Simulation summary

- polar orthorhombic Hf₀.₅Zr₀.₅O₂ (space group 29) with cation-site Er at 6.25% and compensating O vacancies on 1.56% of the O sublattice, zero stress, one Hf₁₅Zr₁₅Er₂O₆₃ SQS supercell, best unconstrained minimum-energy path found for switching 32 f.u.: HSE06 on r²SCAN+rVV10 geometries (remark: not checked against measurements) switching barrier 39.4 meV per formula unit
- a single Cu adatom on Rh(111) with a quarter monolayer of N: transition-state theory on RPBE with PBEsol's prefactor (remark: not checked against measurements; the added element's arrangement is assumed; only a scale, as the barrier is under 3 kT) rate per path of hopping in the easiest direction (400 °C) 2.4e+11 s⁻¹